Relaxed structures from a DFT study of interstitial Na at the threading edge (a-type) dislocation in AlN (P63mc)

They can include metastable forms and reference structures, such as a clean host or a free molecule. Learned potentials proposed many of the starting structures, and made any amorphous part.

The defect in the perfect supercell (Al336N336Na, charge +3, net moment 2 μB), relaxed in r2SCAN:
673
Lattice="17.088 -18.8346 0 20.1949 18.8346 0 0 0 9.9566" pbc="T T T"
Al 32.59 -0.916 0.016
Al 17.162 -16.999 0.074
Al 35.788 -1.018 0.182
Al 34.101 1.904 0.182
N 15.533 -14.339 1.89
N 18.653 -14.339 1.88
N 21.754 -14.348 1.884
N 10.869 -11.654 1.883
N 13.979 -11.656 1.887
N 17.091 -11.655 1.885
N 20.202 -11.653 1.881
N 23.305 -11.658 1.88
N 9.318 -8.967 1.88
N 12.426 -8.967 1.882
N 15.535 -8.967 1.882
N 18.644 -8.966 1.881
N 21.752 -8.966 1.879
N 24.857 -8.969 1.879
N 7.767 -6.278 1.88
N 10.874 -6.278 1.88
N 13.981 -6.278 1.881
N 17.089 -6.278 1.88
N 20.196 -6.278 1.879
N 23.303 -6.278 1.879
N 26.409 -6.279 1.879
N 29.515 -6.282 1.88
N 6.215 -3.588 1.882
N 9.322 -3.588 1.881
N 12.428 -3.588 1.881
N 15.535 -3.588 1.88
N 18.642 -3.588 1.88
N 21.749 -3.588 1.879
N 24.855 -3.588 1.879
N 27.962 -3.589 1.882
N 31.068 -3.591 1.887
N 1.562 -0.904 1.89
N 4.666 -0.897 1.886
N 7.77 -0.897 1.882
N 10.876 -0.898 1.881
N 13.982 -0.898 1.881
N 17.088 -0.898 1.88
N 20.194 -0.898 1.879
N 23.301 -0.898 1.878
N 26.407 -0.898 1.88
N 29.513 -0.898 1.887
N 32.618 -0.9 1.903
N 3.123 1.798 1.88
N 6.223 1.795 1.882
N 9.325 1.794 1.881
N 12.429 1.792 1.88
N 15.535 1.792 1.88
N 18.64 1.792 1.879
N 21.746 1.792 1.878
N 24.85 1.794 1.878
N 27.953 1.796 1.88
N 31.06 1.796 1.889
N 7.771 4.485 1.881
N 10.876 4.483 1.88
N 13.981 4.482 1.88
N 17.087 4.481 1.879
N 20.193 4.482 1.878
N 23.299 4.483 1.878
N 26.404 4.485 1.879
N 29.51 4.488 1.884
N 32.615 4.495 1.886
N 9.322 7.175 1.879
N 12.428 7.172 1.879
N 15.534 7.171 1.879
N 18.641 7.171 1.879
N 21.747 7.172 1.878
N 24.853 7.174 1.879
N 27.958 7.177 1.88
N 10.875 9.864 1.879
N 13.98 9.859 1.879
N 17.088 9.859 1.88
N 20.195 9.859 1.88
N 23.301 9.861 1.879
N 26.407 9.865 1.88
N 15.533 12.546 1.88
N 18.642 12.548 1.884
N 21.75 12.548 1.882
N 24.855 12.554 1.881
N 17.086 15.237 1.889
N 20.2 15.235 1.886
N 23.304 15.243 1.887
N 17.109 -17.029 1.995
N 35.736 -0.924 2.05
N 34.156 1.812 2.05
Al 13.972 -15.171 2.514
Al 17.102 -15.185 2.48
Al 20.21 -15.239 2.474
Al 12.417 -12.533 2.477
Al 15.537 -12.528 2.479
Al 18.653 -12.536 2.473
Al 21.756 -12.55 2.471
Al 10.87 -9.855 2.471
Al 13.98 -9.853 2.473
Al 17.091 -9.853 2.472
Al 20.2 -9.857 2.47
Al 23.305 -9.863 2.469
Al 26.409 -9.867 2.468
Al 9.32 -7.172 2.47
Al 12.427 -7.171 2.47
Al 15.535 -7.17 2.47
Al 18.643 -7.171 2.469
Al 21.751 -7.173 2.468
Al 24.855 -7.176 2.468
Al 27.958 -7.181 2.469
Al 4.67 -4.493 2.473
Al 7.771 -4.487 2.47
Al 10.875 -4.484 2.469
Al 13.981 -4.484 2.469
Al 17.089 -4.484 2.468
Al 20.196 -4.485 2.467
Al 23.301 -4.486 2.467
Al 26.404 -4.489 2.469
Al 29.505 -4.496 2.473
Al 3.133 -1.807 2.479
Al 6.226 -1.798 2.473
Al 9.325 -1.796 2.47
Al 12.429 -1.795 2.469
Al 15.535 -1.795 2.468
Al 18.642 -1.795 2.467
Al 21.748 -1.795 2.467
Al 24.85 -1.797 2.468
Al 27.948 -1.8 2.473
Al 31.043 -1.81 2.485
Al 34.132 -1.837 2.512
Al 1.614 0.877 2.48
Al 4.684 0.896 2.473
Al 7.778 0.895 2.471
Al 10.878 0.895 2.469
Al 13.982 0.895 2.468
Al 17.088 0.895 2.467
Al 20.194 0.895 2.467
Al 23.297 0.895 2.467
Al 26.395 0.895 2.469
Al 29.487 0.895 2.47
Al 32.564 0.879 2.512
Al 35.743 0.904 2.541
Al 6.224 3.59 2.471
Al 9.325 3.587 2.469
Al 12.429 3.586 2.468
Al 15.535 3.586 2.467
Al 18.641 3.586 2.467
Al 21.746 3.586 2.467
Al 24.849 3.588 2.468
Al 27.95 3.592 2.471
Al 31.055 3.603 2.474
Al 7.771 6.279 2.469
Al 10.875 6.276 2.468
Al 13.981 6.275 2.468
Al 17.088 6.274 2.467
Al 20.195 6.275 2.467
Al 23.3 6.276 2.467
Al 26.404 6.28 2.469
Al 29.507 6.288 2.472
Al 12.425 8.963 2.468
Al 15.533 8.961 2.468
Al 18.642 8.961 2.469
Al 21.75 8.962 2.469
Al 24.855 8.966 2.469
Al 27.959 8.972 2.47
Al 13.974 11.646 2.469
Al 17.086 11.644 2.471
Al 20.199 11.645 2.471
Al 23.308 11.65 2.471
Al 26.411 11.657 2.47
Al 15.52 14.325 2.47
Al 18.648 14.328 2.474
Al 21.764 14.328 2.477
Al 20.256 16.994 2.514
N 13.972 -15.195 4.391
N 17.102 -15.188 4.365
N 20.197 -15.246 4.378
N 21.75 -12.554 4.371
N 12.422 -12.542 4.377
N 15.535 -12.544 4.379
N 18.649 -12.538 4.373
N 10.872 -9.859 4.371
N 13.981 -9.86 4.372
N 17.089 -9.859 4.371
N 20.198 -9.858 4.369
N 23.302 -9.865 4.369
N 26.408 -9.867 4.368
N 9.321 -7.173 4.369
N 12.428 -7.173 4.37
N 15.535 -7.172 4.37
N 18.642 -7.172 4.369
N 21.749 -7.173 4.368
N 24.855 -7.176 4.368
N 27.959 -7.178 4.368
N 4.665 -4.488 4.372
N 7.77 -4.486 4.37
N 10.875 -4.484 4.37
N 13.982 -4.484 4.37
N 17.088 -4.484 4.369
N 20.195 -4.484 4.368
N 23.301 -4.485 4.368
N 26.406 -4.487 4.369
N 29.511 -4.49 4.372
N 3.118 -1.8 4.379
N 6.22 -1.797 4.372
N 9.324 -1.796 4.37
N 12.429 -1.795 4.37
N 15.535 -1.795 4.37
N 18.641 -1.795 4.369
N 21.747 -1.795 4.368
N 24.852 -1.796 4.368
N 27.956 -1.797 4.372
N 31.059 -1.801 4.386
N 34.137 -1.835 4.398
N 1.612 0.878 4.365
N 4.68 0.894 4.373
N 7.775 0.894 4.37
N 10.877 0.895 4.37
N 13.982 0.895 4.37
N 17.087 0.895 4.369
N 20.193 0.895 4.368
N 23.297 0.895 4.367
N 26.398 0.894 4.367
N 29.49 0.893 4.368
N 32.568 0.882 4.398
N 6.218 3.587 4.371
N 9.322 3.586 4.37
N 12.428 3.585 4.369
N 15.534 3.585 4.369
N 18.641 3.585 4.368
N 21.747 3.585 4.367
N 24.852 3.586 4.367
N 27.957 3.588 4.371
N 31.065 3.598 4.375
N 7.768 6.278 4.369
N 10.873 6.276 4.368
N 13.98 6.275 4.368
N 17.087 6.275 4.368
N 20.195 6.275 4.367
N 23.301 6.276 4.367
N 26.407 6.278 4.368
N 29.513 6.284 4.371
N 12.424 8.963 4.368
N 15.533 8.964 4.368
N 18.642 8.964 4.368
N 21.75 8.964 4.368
N 24.856 8.967 4.368
N 27.962 8.971 4.369
N 13.974 11.649 4.368
N 17.087 11.652 4.371
N 20.199 11.652 4.37
N 23.306 11.653 4.37
N 26.41 11.659 4.369
N 15.519 14.328 4.368
N 18.649 14.34 4.375
N 21.758 14.337 4.377
N 20.236 17.006 4.391
N 35.747 0.906 4.542
Al 17.249 -16.948 4.864
Al 35.734 -1.04 4.884
Al 34.055 1.868 4.884
Al 15.54 -14.314 4.985
Al 18.673 -14.309 4.974
Al 21.763 -14.342 4.962
Al 23.308 -11.656 4.959
Al 10.863 -11.643 4.963
Al 13.978 -11.642 4.966
Al 17.095 -11.641 4.965
Al 20.208 -11.643 4.962
Al 9.317 -8.963 4.96
Al 12.425 -8.961 4.961
Al 15.535 -8.961 4.961
Al 18.645 -8.961 4.96
Al 21.753 -8.964 4.958
Al 24.856 -8.969 4.957
Al 7.769 -6.279 4.959
Al 10.874 -6.277 4.959
Al 13.981 -6.276 4.959
Al 17.089 -6.276 4.958
Al 20.196 -6.277 4.957
Al 23.302 -6.278 4.957
Al 26.406 -6.282 4.958
Al 29.509 -6.289 4.959
Al 6.221 -3.592 4.962
Al 9.324 -3.589 4.959
Al 12.429 -3.588 4.958
Al 15.535 -3.588 4.957
Al 18.642 -3.588 4.957
Al 21.748 -3.589 4.956
Al 24.852 -3.59 4.957
Al 27.953 -3.594 4.96
Al 31.056 -3.606 4.965
Al 1.588 -0.911 4.985
Al 4.679 -0.901 4.965
Al 7.776 -0.899 4.961
Al 10.877 -0.898 4.959
Al 13.982 -0.899 4.957
Al 17.088 -0.899 4.957
Al 20.194 -0.898 4.956
Al 23.298 -0.898 4.956
Al 26.397 -0.899 4.959
Al 29.494 -0.901 4.965
Al 32.592 -0.915 4.987
Al 3.158 1.8 4.974
Al 6.234 1.796 4.963
Al 9.328 1.793 4.959
Al 12.43 1.792 4.958
Al 15.535 1.792 4.957
Al 18.641 1.792 4.956
Al 21.745 1.793 4.956
Al 24.844 1.794 4.957
Al 27.934 1.798 4.959
Al 31.002 1.814 4.951
Al 7.774 4.486 4.959
Al 10.876 4.483 4.958
Al 13.981 4.482 4.957
Al 17.088 4.482 4.956
Al 20.194 4.482 4.956
Al 23.298 4.484 4.956
Al 26.398 4.489 4.958
Al 29.496 4.5 4.961
Al 32.595 4.522 4.982
Al 9.322 7.174 4.957
Al 12.426 7.17 4.957
Al 15.534 7.169 4.957
Al 18.642 7.169 4.957
Al 21.748 7.17 4.957
Al 24.852 7.174 4.957
Al 27.954 7.182 4.959
Al 10.872 9.861 4.957
Al 13.977 9.853 4.958
Al 17.087 9.852 4.958
Al 20.197 9.853 4.959
Al 23.304 9.858 4.959
Al 26.408 9.866 4.958
Al 15.525 12.527 4.96
Al 18.645 12.53 4.961
Al 21.756 12.537 4.963
Al 24.86 12.55 4.961
Al 17.073 15.177 4.951
Al 20.214 15.203 4.982
Al 23.315 15.234 4.966
Al 35.802 0.938 6.516
N 17.154 -17.003 6.79
N 35.714 -0.916 6.805
N 31.001 1.828 6.848
N 34.152 1.789 6.805
N 17.084 15.169 6.848
N 15.536 -14.359 6.882
N 18.647 -14.342 6.872
N 21.753 -14.348 6.86
N 10.872 -11.658 6.863
N 13.981 -11.661 6.865
N 17.089 -11.659 6.864
N 20.199 -11.655 6.861
N 23.305 -11.658 6.859
N 9.319 -8.968 6.859
N 12.427 -8.969 6.86
N 15.535 -8.969 6.86
N 18.643 -8.968 6.859
N 21.751 -8.967 6.858
N 24.857 -8.969 6.857
N 7.766 -6.278 6.859
N 10.874 -6.278 6.859
N 13.981 -6.278 6.859
N 17.088 -6.278 6.858
N 20.196 -6.278 6.858
N 23.303 -6.278 6.857
N 26.409 -6.279 6.857
N 29.516 -6.282 6.859
N 6.214 -3.588 6.861
N 9.321 -3.588 6.859
N 12.428 -3.588 6.859
N 15.535 -3.588 6.859
N 18.642 -3.588 6.858
N 21.749 -3.588 6.857
N 24.856 -3.588 6.857
N 27.963 -3.588 6.86
N 31.073 -3.59 6.866
N 1.546 -0.892 6.882
N 4.661 -0.897 6.864
N 7.769 -0.897 6.86
N 10.875 -0.898 6.859
N 13.981 -0.898 6.859
N 17.088 -0.899 6.859
N 20.194 -0.898 6.857
N 23.3 -0.898 6.857
N 26.407 -0.897 6.859
N 29.517 -0.894 6.866
N 32.64 -0.888 6.9
N 3.117 1.794 6.872
N 6.22 1.794 6.862
N 9.324 1.793 6.859
N 12.429 1.792 6.859
N 15.534 1.792 6.859
N 18.64 1.792 6.858
N 21.745 1.792 6.857
N 24.846 1.794 6.857
N 27.941 1.798 6.859
N 7.77 4.485 6.859
N 10.875 4.483 6.858
N 13.981 4.481 6.858
N 17.087 4.481 6.857
N 20.193 4.481 6.857
N 23.298 4.483 6.856
N 26.401 4.487 6.857
N 29.501 4.497 6.86
N 32.62 4.479 6.881
N 9.322 7.174 6.858
N 12.427 7.17 6.857
N 15.534 7.169 6.857
N 18.641 7.17 6.857
N 21.747 7.171 6.857
N 24.852 7.175 6.857
N 27.956 7.18 6.859
N 10.874 9.863 6.857
N 13.978 9.856 6.857
N 17.087 9.855 6.858
N 20.196 9.857 6.858
N 23.301 9.863 6.858
N 26.406 9.867 6.858
N 15.529 12.534 6.859
N 18.646 12.536 6.86
N 21.748 12.552 6.862
N 24.854 12.556 6.86
N 20.189 15.246 6.881
N 23.301 15.247 6.865
Al 21.755 -12.55 7.45
Al 10.871 -9.858 7.45
Al 20.199 -9.858 7.449
Al 23.305 -9.864 7.447
Al 26.409 -9.867 7.446
Al 9.32 -7.173 7.448
Al 12.427 -7.172 7.448
Al 15.535 -7.171 7.448
Al 18.643 -7.172 7.447
Al 21.75 -7.173 7.447
Al 24.855 -7.176 7.446
Al 27.958 -7.181 7.447
Al 7.77 -4.486 7.449
Al 10.875 -4.485 7.448
Al 13.981 -4.485 7.447
Al 17.089 -4.485 7.447
Al 20.196 -4.485 7.446
Al 23.301 -4.486 7.446
Al 26.404 -4.488 7.447
Al 34.157 -1.932 7.391
Al 9.324 -1.796 7.449
Al 12.428 -1.795 7.447
Al 15.535 -1.795 7.446
Al 18.642 -1.796 7.446
Al 21.747 -1.796 7.445
Al 24.85 -1.797 7.447
Al 7.776 0.895 7.45
Al 10.877 0.895 7.448
Al 13.982 0.895 7.446
Al 17.088 0.895 7.446
Al 20.193 0.895 7.445
Al 23.295 0.895 7.446
Al 26.389 0.895 7.449
Al 32.494 0.948 7.391
Al 9.324 3.587 7.448
Al 12.428 3.586 7.447
Al 15.535 3.585 7.446
Al 18.641 3.585 7.445
Al 21.746 3.586 7.445
Al 24.847 3.588 7.446
Al 27.945 3.595 7.449
Al 7.771 6.279 7.448
Al 10.874 6.276 7.447
Al 13.98 6.274 7.446
Al 17.088 6.274 7.446
Al 20.195 6.274 7.446
Al 23.3 6.276 7.446
Al 26.402 6.282 7.447
Al 12.424 8.961 7.447
Al 15.532 8.959 7.447
Al 18.642 8.959 7.447
Al 21.751 8.961 7.447
Al 24.855 8.967 7.447
Al 27.959 8.974 7.448
Al 13.971 11.64 7.449
Al 17.087 11.639 7.449
Al 23.307 11.652 7.449
Al 26.41 11.659 7.448
Al 13.981 -15.246 7.466
Al 17.101 -15.231 7.464
Al 20.21 -15.239 7.454
Al 12.424 -12.541 7.456
Al 15.536 -12.541 7.458
Al 18.649 -12.539 7.454
Al 13.981 -9.857 7.451
Al 17.09 -9.857 7.45
Al 4.667 -4.49 7.451
Al 29.506 -4.494 7.45
Al 3.121 -1.801 7.458
Al 6.222 -1.798 7.451
Al 27.95 -1.8 7.45
Al 31.05 -1.806 7.463
Al 1.574 0.899 7.464
Al 4.679 0.894 7.455
Al 29.465 0.897 7.456
Al 6.223 3.59 7.45
Al 31.04 3.621 7.46
Al 29.504 6.293 7.451
Al 20.202 11.641 7.451
Al 15.51 14.305 7.457
Al 18.656 14.306 7.46
Al 21.76 14.338 7.456
Al 20.197 17.039 7.466
Na 34.508 0.191 8.359
N 21.75 -12.555 9.349
N 10.873 -9.861 9.349
N 17.088 -9.863 9.35
N 20.196 -9.862 9.348
N 23.302 -9.865 9.347
N 26.408 -9.867 9.346
N 9.321 -7.174 9.348
N 12.428 -7.174 9.348
N 15.535 -7.173 9.348
N 18.642 -7.173 9.347
N 21.749 -7.174 9.346
N 24.855 -7.176 9.346
N 27.961 -7.177 9.347
N 7.769 -4.485 9.348
N 10.875 -4.485 9.348
N 13.981 -4.484 9.348
N 17.088 -4.484 9.347
N 20.195 -4.484 9.347
N 23.301 -4.485 9.346
N 26.408 -4.486 9.347
N 29.514 -4.487 9.35
N 9.323 -1.795 9.348
N 12.428 -1.795 9.348
N 15.535 -1.795 9.348
N 18.641 -1.795 9.347
N 21.747 -1.795 9.346
N 24.854 -1.795 9.346
N 27.96 -1.796 9.349
N 7.771 0.895 9.349
N 10.876 0.895 9.348
N 13.981 0.895 9.348
N 17.087 0.895 9.348
N 20.194 0.895 9.346
N 23.299 0.895 9.346
N 26.405 0.895 9.348
N 6.216 3.587 9.35
N 9.322 3.586 9.348
N 12.428 3.585 9.348
N 15.534 3.585 9.347
N 18.641 3.585 9.347
N 21.747 3.586 9.346
N 24.853 3.586 9.346
N 27.959 3.588 9.348
N 7.768 6.277 9.348
N 10.873 6.276 9.347
N 13.98 6.275 9.347
N 17.087 6.275 9.346
N 20.195 6.275 9.346
N 23.302 6.276 9.346
N 26.408 6.278 9.347
N 12.426 8.965 9.346
N 15.533 8.965 9.347
N 18.642 8.965 9.347
N 21.75 8.965 9.347
N 24.856 8.967 9.347
N 27.962 8.97 9.348
N 13.978 11.655 9.348
N 17.088 11.654 9.348
N 23.305 11.655 9.348
N 26.41 11.659 9.348
N 17.092 -15.255 9.369
N 13.979 -15.245 9.378
N 20.2 -15.245 9.352
N 15.536 -12.553 9.355
N 12.427 -12.546 9.354
N 18.643 -12.55 9.352
N 13.982 -9.863 9.351
N 4.663 -4.486 9.351
N 3.11 -1.795 9.356
N 6.217 -1.796 9.35
N 31.066 -1.797 9.36
N 34.208 -1.787 9.359
N 1.549 0.904 9.369
N 4.667 0.894 9.352
N 29.513 0.895 9.353
N 32.645 0.92 9.359
N 31.065 3.591 9.357
N 29.514 6.281 9.351
N 20.197 11.654 9.35
N 15.533 14.347 9.353
N 18.643 14.343 9.357
N 21.757 14.343 9.353
N 20.196 17.037 9.378
Al 15.542 -14.329 9.948
Al 18.663 -14.33 9.939
Al 21.761 -14.343 9.941
Al 23.307 -11.657 9.937
Al 10.865 -11.646 9.94
Al 13.98 -11.646 9.944
Al 17.093 -11.646 9.942
Al 20.204 -11.65 9.939
Al 9.318 -8.964 9.937
Al 12.426 -8.963 9.939
Al 15.535 -8.962 9.939
Al 18.644 -8.963 9.937
Al 21.752 -8.965 9.936
Al 24.856 -8.969 9.935
Al 7.769 -6.279 9.937
Al 10.874 -6.277 9.937
Al 13.981 -6.277 9.937
Al 17.089 -6.277 9.936
Al 20.196 -6.277 9.935
Al 23.302 -6.279 9.935
Al 26.406 -6.281 9.936
Al 29.511 -6.287 9.938
Al 6.22 -3.591 9.939
Al 9.323 -3.589 9.937
Al 12.428 -3.588 9.936
Al 15.535 -3.589 9.936
Al 18.642 -3.589 9.935
Al 21.748 -3.589 9.935
Al 24.852 -3.589 9.936
Al 27.955 -3.593 9.939
Al 31.058 -3.603 9.945
Al 1.576 -0.902 9.948
Al 4.674 -0.9 9.943
Al 7.774 -0.898 9.939
Al 10.876 -0.898 9.937
Al 13.982 -0.899 9.936
Al 17.088 -0.899 9.935
Al 20.195 -0.898 9.934
Al 23.299 -0.898 9.935
Al 26.4 -0.899 9.937
Al 29.498 -0.901 9.945
N 35.738 0.901 9.88
Al 3.135 1.802 9.939
Al 6.227 1.795 9.939
Al 9.326 1.793 9.937
Al 12.429 1.792 9.936
Al 15.535 1.792 9.935
Al 18.642 1.792 9.934
Al 21.746 1.793 9.934
Al 24.848 1.794 9.936
Al 27.945 1.798 9.939
Al 31.043 1.805 9.947
Al 7.773 4.486 9.937
Al 10.875 4.483 9.936
Al 13.981 4.482 9.935
Al 17.088 4.482 9.935
Al 20.195 4.482 9.934
Al 23.299 4.484 9.935
Al 26.4 4.488 9.937
Al 29.499 4.495 9.943
Al 32.602 4.515 9.943
Al 9.322 7.174 9.936
Al 12.427 7.171 9.935
Al 15.534 7.17 9.935
Al 18.642 7.169 9.935
Al 21.748 7.171 9.935
Al 24.853 7.174 9.936
Al 27.955 7.181 9.938
Al 10.873 9.862 9.936
Al 13.979 9.856 9.936
Al 17.087 9.854 9.937
Al 20.197 9.855 9.937
Al 23.304 9.859 9.937
Al 26.408 9.866 9.937
Al 15.531 12.537 9.939
Al 18.643 12.534 9.943
Al 21.755 12.54 9.94
Al 24.859 12.551 9.939
Al 17.086 15.217 9.948
Al 20.211 15.212 9.943
Al 23.313 15.238 9.944
